Crystal & Space group & Functional & Tuned short-range Hartree–Fock exchange fraction [%] & Spread of the Wannier function used for tuning [Å²] \\
\hline
Cs$_{3}$P$_{7}$ & P4$_{1}$ & an optimally tuned hybrid (PBE-based) & 29.3 & 7.25 \\
Y$_{2}$BeO$_{4}$ & Pnma & an optimally tuned hybrid (PBE-based) & 27.9 & 1.21 \\